DFT results

- potassium aluminum hydroxycarbonate (Cmcm): DFT (r2SCAN) carbon 2p occupation number per atom 1.4, carbon 2p band centre (filled states only, valence band top at zero) -5.71 eV, oxygen 2p occupation number per atom 5.0, oxygen 2p band centre (filled states only, valence band top at zero) -2.89 eV
- C₁₉H₁₂BrN₃O₂ (P1̄): r²SCAN+rVV10 effective mass of electrons 43.00 m0
- La-Ru-Rh-Ir compound La₆RuRh₂Ir (R3), Mössbauer signal from 193Ir nuclei: DFT (r2SCAN) Ir isomer shift relative to Ir metal 3.29 mm/s
- ScHfZr₂As₄ (scandium hafnium zirconium arsenide) (P2/m): DFT (r2SCAN) theoretical band gap including spin-orbit coupling 0.00 eV
- La-Pt-Au compound La₃Pt₂Au₃ (Cmcm): DFT (r2SCAN) unscreened Drude plasma frequency ħω_p 2.87 eV, minimum unscreened plasma energy over polarizations 1.85 eV, lowest plasmon energy ħω_pl 11.70 eV, opaque-surface solar absorptance α_sol 46 %, fraction of daylight transmitted by a 10-nm-thick film 35 %, spectral width of the indefinite-permittivity range 0.00 eV
- NiPdF₆ (nickel palladium fluoride) (R3̄): r²SCAN+U nickel 3d occupation number per atom 8.1, nickel 3d band centre (filled states only, valence band top at zero) -1.82 eV, palladium 4d occupation number per atom 7.6, palladium 4d band centre (filled states only, valence band top at zero) -3.37 eV, fluorine 2p occupation number per atom 5.6, fluorine 2p band centre (filled states only, valence band top at zero) -2.97 eV
- U-Tl compound UTl₃ (Pm3̄m): DFT (r2SCAN) optical absorption per unit volume of a small spherical particle in water between 400 and 700 nm 18 μm²/μm³, optical absorption per unit volume of a small spherical particle in water between 700 and 1350 nm 3.1 μm²/μm³
- Y₈CP₃Te₄ (R3̄m): r²SCAN+rVV10 optical absorption per unit volume of a small spherical particle in water between 400 and 700 nm 11 μm²/μm³, optical absorption per unit volume of a small spherical particle in water between 700 and 1350 nm 10 μm²/μm³